DFT results

Q: What does RPBE//r2SCAN+rVV10 give for the etch step (*O)3SiF + HF(g) + HF(g) → (*O)2SiF2 + *OH + HF(g) (HF breaking the Si-O back bond, with a second HF as the proton's relay) on α-cristobalite SiO₂(101) with 4.9 × 10¹⁴ NH₂ cm⁻² (in-plane cell area of 1.63 nm²) (remark: not checked against measurements; the surface is metastable, as it has a lower form)?
A: The E_coads (both molecules before reaction, negative when bound) is -0.79 eV, the ΣE(isolated products) − ΣE(isolated reactants) is 0.79 eV, the reaction energy from separated reactants to separated products at the most favorable site found is -0.11 eV and the energy of reaction from infinitely separated reactants to surface-bound products prior to desorption is 0.46 eV.